{"formula": "Y4Pd3Zn", "sg": "Pmm2", "xc": "r²SCAN", "nearest neighbours (Pd–Zn) [Å]": 2.78, "nearest neighbours (Y–Pd) [Å]": 2.88}
{"formula": "Ti2CoGa3", "sg": "P6_3/mmc, No. 194", "xc": "r²SCAN", "nearest neighbours (Co–Ga) [Å]": 2.45, "nearest neighbours (Ti–Ga) [Å]": 2.84}
{"formula": "Tl3PaU2Te6", "sg": "C2/m, No. 12", "xc": "r2SCAN+rVV10", "nearest neighbours (Pa–Te) [Å]": 3.12, "nearest neighbours (U–Te) [Å]": 3.15, "nearest neighbours (Tl–Te) [Å]": 3.42}
{"formula": "SrLa2Fe6Si6", "sg": "I4/mmm, No. 139", "xc": "r²SCAN", "nearest neighbours (Fe–Si) [Å]": 2.36, "nearest neighbours (La–Si) [Å]": 3.18, "nearest neighbours (Sr–Si) [Å]": 3.26}
{"formula": "Nb2Mn3Ge", "sg": "R-3m", "xc": "r²SCAN", "nearest neighbours (Mn–Mn) [Å]": 2.48, "nearest neighbours (Mn–Ge) [Å]": 2.52, "nearest neighbours (Nb–Ge) [Å]": 2.91}
{"formula": "Y4MgZnAl2", "sg": "R-3m, No. 166", "xc": "r²SCAN", "nearest neighbours (Y–Zn) [Å]": 3.02, "nearest neighbours (Y–Al) [Å]": 3.07, "nearest neighbours (Y–Mg) [Å]": 3.19}
{"formula": "CaRh3Ge2", "sg": "P6/mmm, No. 191", "xc": "r²SCAN", "nearest neighbours (Rh–Ge) [Å]": 2.47, "nearest neighbours (Ca–Ge) [Å]": 3.25}
{"formula": "HfNbSe4", "sg": "C2/m", "xc": "r2SCAN+rVV10", "nearest neighbours (Nb–Se) [Å]": 2.61, "nearest neighbours (Hf–Se) [Å]": 2.65}
{"formula": "AgPdNpO6", "sg": "C2/c", "xc": "r²SCAN", "nearest neighbours (Np–O) [Å]": 1.99, "nearest neighbours (Pd–O) [Å]": 2.00, "nearest neighbours (Ag–O) [Å]": 2.16}
{"formula": "MgHf2Cu2", "sg": "P4/mbm, No. 127", "xc": "r²SCAN", "nearest neighbours (Cu–Cu) [Å]": 2.55, "nearest neighbours (Hf–Cu) [Å]": 2.70, "nearest neighbours (Mg–Cu) [Å]": 2.83}
{"formula": "Ba2AgO2Br", "sg": "R-3m", "xc": "r2SCAN+rVV10", "nearest neighbours (Ag–O) [Å]": 2.02, "nearest neighbours (Ba–O) [Å]": 2.55, "nearest neighbours (Ba–Br) [Å]": 3.42}
{"formula": "RbSn2BrCl4", "sg": "I4/mcm, No. 140", "xc": "r2SCAN+rVV10", "nearest neighbours (Sn–Cl) [Å]": 2.58, "nearest neighbours (Sn–Br) [Å]": 3.02, "nearest neighbours (Rb–Cl) [Å]": 3.46}
{"formula": "La3Co2ScO9", "sg": "P-3m1, No. 164", "xc": "r2SCAN+U", "nearest neighbours (Co–O) [Å]": 1.85, "nearest neighbours (Sc–O) [Å]": 2.02, "nearest neighbours (La–O) [Å]": 2.63}
{"formula": "Mg4AgAu15", "sg": "P4/mmm", "xc": "r²SCAN", "nearest neighbours (Mg–Au) [Å]": 2.87, "nearest neighbours (Au–Au) [Å]": 2.89, "nearest neighbours (Ag–Au) [Å]": 2.90}
{"formula": "Ba3NI3", "sg": "C2/m, No. 12", "xc": "r2SCAN+rVV10", "nearest neighbours (Ba–N) [Å]": 2.40, "nearest neighbours (Ba–I) [Å]": 3.49}
{"formula": "nickel dioxide (NiO2)", "sg": "P6_3/mmc, No. 194", "xc": "r2SCAN+U+rVV10", "nearest neighbours (Ni–O) [Å]": 1.86}
{"formula": "Zn(HSeO3)2·2H2O", "sg": "P2_1/c, No. 14", "xc": "r2SCAN+rVV10", "nearest neighbours (H–O) [Å]": 0.98, "nearest neighbours (Se–O) [Å]": 1.68, "nearest neighbours (Zn–O) [Å]": 2.06}
{"formula": "C6H18Cl4P2Re", "sg": "P2_1/c, No. 14", "xc": "r2SCAN+rVV10", "nearest neighbours (C–H) [Å]": 1.09, "nearest neighbours (C–P) [Å]": 1.81, "nearest neighbours (Re–Cl) [Å]": 2.34}
{"formula": "K2SmPuTe4", "sg": "P2/m, No. 10", "xc": "r2SCAN+rVV10", "nearest neighbours (Pu–Te) [Å]": 3.15, "nearest neighbours (Sm–Te) [Å]": 3.15, "nearest neighbours (K–Te) [Å]": 3.49}
{"formula": "Ca2Au2InGa3", "sg": "Cm, No. 8", "xc": "r²SCAN", "nearest neighbours (Au–Ga) [Å]": 2.69, "nearest neighbours (Ga–Ga) [Å]": 2.69, "nearest neighbours (In–Ga) [Å]": 2.78, "nearest neighbours (Ca–Au) [Å]": 3.00}
{"formula": "V6RuIr5", "sg": "Cmmm", "xc": "r²SCAN", "nearest neighbours (V–Ru) [Å]": 2.63, "nearest neighbours (V–Ir) [Å]": 2.64}
{"formula": "AlPNCl5", "sg": "P-1", "xc": "r2SCAN+rVV10", "nearest neighbours (P–N) [Å]": 1.54, "nearest neighbours (Al–N) [Å]": 1.88, "nearest neighbours (P–Cl) [Å]": 1.98, "nearest neighbours (Al–Cl) [Å]": 2.11}
{"formula": "Sr2MgCl6", "sg": "P2_1/c, No. 14", "xc": "r2SCAN+rVV10", "nearest neighbours (Mg–Cl) [Å]": 2.44, "nearest neighbours (Sr–Cl) [Å]": 2.90}
{"formula": "PbScPuO6", "sg": "P-31c, No. 163", "xc": "r²SCAN", "nearest neighbours (Pu–O) [Å]": 2.00, "nearest neighbours (Sc–O) [Å]": 2.11, "nearest neighbours (Pb–O) [Å]": 2.54}